DFT results

compound; space group; system; functional; result
LaZnAsO; R-3m; (0001) surface, ending in Zn over As; r²SCAN; outer atoms move out from slab middle (Zn) -0.27 Å
tetragonal TlSn2Br5; I4/mcm; (101) surface plane, outermost layer a half-occupied layer of Br, subsurface Br and Sn; r²SCAN+rVV10; outer atoms move out from slab middle (Br) 0.08 Å
orthorhombic Mg2InPN4; Pmn2_1; (230) surface plane, outermost layer MgIn (out of Mg4In2P2N4), subsurface N, N, Mg3InP2N4 (out of Mg4In2P2N4) and N; r²SCAN; "outer atoms move out from slab middle (In) -0.25 Å; outer atoms move out from slab middle (Mg) -0.10 Å"
LiNO3; R-3c; (10-11) surface, ending in half a plane of LiO2 over NO; r²SCAN; outer atoms move out from slab middle (Li) -0.46 Å
triclinic KC6O3NH2Cl2; P-1; (010) surface plane, outermost layer O, subsurface H; r²SCAN+rVV10; outer atoms move out from slab middle (O) -0.05 Å
ZnPdPt2O6; Cmmm; (110) surface, ending in half a plane of ZnPt over 2 O; r²SCAN; "outer atoms move out from slab middle (Zn) -0.51 Å; outer atoms move out from slab middle (Pt) -0.59 Å"
pyrite-type PtSb2; Pa-3; (111) surface, ending in 3 Sb over Sb; r²SCAN; outer atoms move out from slab middle (Sb) -0.32 Å
antiperovskite Mn3CuN; -; (111) surface plane, outermost layer a half-occupied layer of N, subsurface Mn3Cu; r²SCAN; outer atoms move out from slab middle (N) -0.18 Å
NdCo2B2; I4/mmm; (103) surface, ending in Co over NdB2; r²SCAN; outer atoms move out from slab middle (Co) -0.20 Å
BiCuO2; P21/m; (001) surface, ending in O over Bi; r²SCAN+rVV10; outer atoms move out from slab middle (O) -0.01 Å
orthorhombic Cs2TeO4; Pnma; (010) surface plane, outermost layer O, subsurface Cs2TeO2; r²SCAN; outer atoms move out from slab middle (O) -0.24 Å
tetragonal CaCrNiAs2; I-4m2; (001) surface plane, outermost layer a half-occupied layer of Ca, subsurface As; r²SCAN; outer atoms move out from slab middle (Ca) -0.60 Å
orthorhombic C12H8Br2FeN4; Pnnm; (010) surface plane, outermost layer N, subsurface H; r²SCAN+rVV10; outer atoms move out from slab middle (N) -0.31 Å
tetragonal Pt3Ge; I4/mcm; (101) surface plane, outermost layer Pt, subsurface PtGe; r²SCAN; outer atoms move out from slab middle (Pt) -0.16 Å
tetragonal Sc4In2O; I4/mmm; (103) surface plane, outermost layer a half-occupied layer of ScO, subsurface In; r²SCAN; "outer atoms move out from slab middle (Sc) -0.01 Å; outer atoms move out from slab middle (O) -0.26 Å"
SrMn(SeO3)2; P21/c; (010) surface, ending in O over half a plane of Se, O and SrO; r²SCAN+U; outer atoms move out from slab middle (O) -0.33 Å
orthorhombic HoZn2; Imma; (101) surface plane, outermost layer 2 Zn, subsurface Ho; r²SCAN; outer atoms move out from slab middle (Zn) -0.03 Å
cubic ordered Ga0.875Al0.125P; F-43m; (100) surface plane, outermost layer a half-occupied layer of Ga, subsurface 4 P; r²SCAN; outer atoms move out from slab middle (Ga) -1.07 Å
trigonal FeCo3Ga2; P-3m1; (10-10) surface plane, outermost layer FeCo2Ga, subsurface Co2Ga2; r²SCAN; "outer atoms move out from slab middle (Fe) -0.11 Å; outer atoms move out from slab middle (Co) -0.12 Å; outer atoms move out from slab middle (Ga) 0.03 Å"
YBiO4; P2/c; (111) surface, ending in half a plane of O over O, half a plane of O and O; r²SCAN; outer atoms move out from slab middle (O) -0.80 Å
trigonal Sr2CaBi2; P-3m1; (0001) surface plane, outermost layer Sr, subsurface Bi; r²SCAN+rVV10; outer atoms move out from slab middle (Sr) -0.12 Å
cubic ordered W0.5Mo0.5; Fd-3m; (111) surface plane, outermost layer Mo, subsurface W; r²SCAN; outer atoms move out from slab middle (Mo) -0.28 Å
cubic Ba2AlSbO6; Fm-3m; (311) surface plane, outermost layer a half-occupied layer of Sb, subsurface BaO3; r²SCAN; outer atoms move out from slab middle (Sb) 0.40 Å
triclinic Ni3Mo2O8(SeO3); P-1; (010) surface plane, outermost layer a half-occupied layer of O, subsurface Se; r²SCAN+U; outer atoms move out from slab middle (O) 0.03 Å
rhombohedral ordered GeTe0.5Se0.5; R-3m; (10-11) surface plane, outermost layer a half-occupied layer of Se, subsurface Ge; r²SCAN; outer atoms move out from slab middle (Se) -0.01 Å
rock-salt ScSe; Fm-3m; (111) surface, ending in half a plane of Se over Sc; r²SCAN; outer atoms move out from slab middle (Se) -0.04 Å
orthorhombic Ag3PS4; Pmn2_1; (010) surface plane, outermost layer 2 S, subsurface 2 Ag; r²SCAN; outer atoms move out from slab middle (S) 0.10 Å
Sc2(SO4)3; R-3c; (0001) surface, ending in Sc over 3 O; r²SCAN; outer atoms move out from slab middle (Sc) -0.73 Å
hexagonal TaSi2; -; (10-10) surface plane, outermost layer a half-occupied layer of Ta, subsurface 2 Si; r²SCAN; outer atoms move out from slab middle (Ta) -0.30 Å
orthorhombic Na2UTeO7; Ama2; (110) surface plane, outermost layer O, subsurface O and O; r²SCAN; outer atoms move out from slab middle (O) 0.00 Å
monoclinic Ca2PtRhO6; C2/m; (101) surface plane, outermost layer 2 O, subsurface O; r²SCAN; outer atoms move out from slab middle (O) -0.04 Å
Li2PtIn; F-43m; (110) surface, ending in Li2PtIn over Li2PtIn; r²SCAN; "outer atoms move out from slab middle (Pt) -0.28 Å; outer atoms move out from slab middle (In) 0.12 Å"